| crystal | space group | system | functional | remark | result |
|---|---|---|---|---|---|
| fcc Cu(111) / AlNi-terminated Cmmm Ni5Al3(001) junction | - | from bottom to top, 14:3 cell coincidence, strain no more than 2.5%, close-packed rows aligned | r²SCAN + Landauer transport | this method missed its lab check on sharp joins of pure metals; an idealized interface; it has moments that may be an artifact | ASR (area-specific resistance) 1.48 fΩ m²; 1 − T̄ for electrons incident from the lower Cu (T̄ = mean transmission probability) 67.4 %; averaged electron reflection probability from the overlying Ni₅Al₃ side 40.9 %; specific Landauer conductance (per unit area) 0.3655 ×10¹⁵ S/m² |
| unsupported 4-cation-layer HfO₂ (110) slab cleaved from the tetragonal P42/nmc phase | - | indexed with a = 3.6 Å, b = 3.6 Å, c = 5.2 Å, 2 × (O → 2 F) per 26 Å² surface cell on each side | LDA on r²SCAN+rVV10 geometries | not checked against measurements; the film left that phase as it relaxed, and what it became depends on the search | surface excess energy per unit area, averaged over the top and bottom surfaces and referenced to the crystal and free HF and H₂O at 0 K -1.707 J/m^2; relative energy ΔE with the bulk m-phase (P21/c) and isolated HF and H₂O at 0 K as reference states -578.2 meV per cation; size of the vacuum-level shift from one face to the other 0.00 eV |
| reaction Ti(N(CH3)2)2(Cp)* → Ti(N(CH3)2)2* + (Cp)* on Si-terminated TiSi(210) (axes b < c < a) | - | - | optB88-vdW//rev-vdW-DF2 | the same calculation in rev-vdW-DF2 missed its lab check; the saddle has no imaginary mode on a rigid slab; the surface itself rearranges; DFT didn't follow the whole path | activation energy (Ea) relative to the adsorbed reactant state 0.80 eV |
| amorphous indium gallium zinc oxide with an atomic ratio of In:Ga:Zn = 3:1:1 | - | O atom (neighbours Ga at 1.80 Å (which has 4 O), In at 2.06 Å (4 O), Zn at 2.06 Å (5 O); 3.22 Å from the defect) at an O vacancy (charge 0; the missing O was bonded to 3 In and 1 Ga; nearest metals Ga at 1.6 Å, In at 1.8 Å, In at 2.4 Å, In at 2.7 Å and In at 3.4 Å) | r²SCAN | such values missed their lab check; a learned potential made the glass | oxygen-17 quadrupolar coupling C_Q 4.97 MHz; asymmetry parameter η of the electric field gradient tensor 0.64 |
| H-covered Si(111) | - | reaction H* + H* → H2(g) (recombinative desorption) at two neighbouring top atoms (Si-H and Ge-H), 1.15 nm² cell | r²SCAN+rVV10 | this method missed its lab check on barriers | E_act 2.14 eV; reverse reaction barrier relative to the adsorbed product state 0.13 eV; overall kinetic barrier for reaction and desorption (largest cumulative climb between any state and a later one) 2.14 eV |
| gaseous NbI3 | - | - | ωB97M-V//PBE0-D3(BJ) | - | open-shell broken-symmetry singlet energy relative to the triplet 23.2 kJ/mol |
| Ni(111) with adsorbed ZnCl | - | - | RPBE//rev-vdW-DF2 | the same calculation in rev-vdW-DF2 missed its lab check | energy of formation from Zn(s), HCl(g) and H₂(g) -1.43 eV |
| an O vacancy holding one H in amorphous In-Ga oxide (In:Ga = 1:1) | - | charge -1, with H bonded to In at 1.86 Å, In at 1.97 Å, and 2.64 Å from the nearest O | r²SCAN | a learned potential made the glass; this method's wavenumbers just missed their lab check | highest hydrogen mode frequency, harmonic 1332 cm-1; q_Bader(H) -0.46 e |
| AlN, layered hexagonal, buckling suppressed by constraint, Sc dopant on 25% of cation sites | - | +2% biaxial strain relative to the wurtzite phase's (0001) plane, one Al₃₆Sc₁₂N₄₈ SQS cell | r²SCAN | not checked against measurements | lattice parameter a 3.288 Å; unit-cell edge c 4.387 Å |
| SiHI₃ adsorbed on the Si-terminated Mo₅Si₃(110) surface | - | - | detailed balance with unit sticking on optB88-vdW//rev-vdW-DF2 | the same calculation in rev-vdW-DF2 missed its lab check on binding energies | log10 k_des (s⁻¹) at 200 °C 8.1; log10 k_des (s⁻¹) at 300 °C 9.6; log10 k_des (s⁻¹) at 400 °C 10.7 |
| vacancy of Sn in unsupported monolayer SnS in the puckered phase | - | - | r²SCAN+rVV10 + SOC | one charge is never the lowest in HSE06 (negative U); such values missed their lab check | (1-/2-) CTL above the VBM 0.82 eV; (1-/2-) CTL below the CBM 0.96 eV; CTL (-1/-2) w.r.t. vacuum -4.14 eV |
| HCl adsorbed on α-quartz SiO2(0001) with 9.7 F per nm² | - | coverage 0.70 per nm², intact | ωB97M-V//r²SCAN+rVV10 | not checked against measurements | adsorption energy, defined as E(adsorbate/surface) − E(surface) − E(free adsorbate) -0.20 eV |
| Pca2₁ HfO₂ with 6.25% Al on cation sites, compensated by vacancies on 1.56% of O sites | - | (001) film under +1% biaxial strain, one quasirandom Hf₃₀Al₂O₆₃ supercell, lowest of the unconstrained polarization-reversal paths found, 32 f.u. reversed | r²SCAN+rVV10 | not checked against measurements | switching barrier Eb 40.7 meV per formula unit |
| wurtzite AlN | P63mc | C on Al's site, charge 0, spin 1/2, about Cs symmetry, nucleus: Al with 4 N at 1.87 to 2.03 Å, 3.15 Å from the atom with the most spin | PBEsol on HSE06 geometries | - | quadrupole coupling constant CQ(²⁷Al) -7.75 MHz; ∫(ρ↑ − ρ↓) dV over the atom's Voronoi cell 0.031 electrons |
| hexafluoroacetylacetone (enol) adsorbed on bare α-Al2O3(0001) | - | coverage 0.73 per nm², intact | ωB97M-V//r²SCAN+rVV10 | not checked against measurements; at best metastable, as a reacted form is lower in r2SCAN+rVV10; a bond of the surface opens | adsorption energy, defined as E(adsorbate/surface) − E(surface) − E(free adsorbate) -1.81 eV |
| amorphous indium gallium zinc oxide with an atomic ratio of In:Ga:Zn = 1:3:6 | - | O atom (bonded to 4 Zn at 1.98 to 2.35 Å), pristine structure from quench run 3 | r²SCAN with semicore states | such values missed their lab check; a learned potential made the glass; the sign means little, as η is near 1 | oxygen-17 quadrupolar coupling C_Q 2.49 MHz |